rev-vdW-DF2 predicts that F in-diffusion at the Si/Ti-terminated C54-TiSi2(131) surface (axes a < b < c, 1.4 F atoms/nm², from the most stable surface site to the most stable site at most 2.15 Å below the surface) (remark: not checked against measurements; the saddle leads to a state with a displaced host atom) has a pre-exponential factor k0 of the rate coefficient at 300 °C of 1.7e+12 s⁻¹.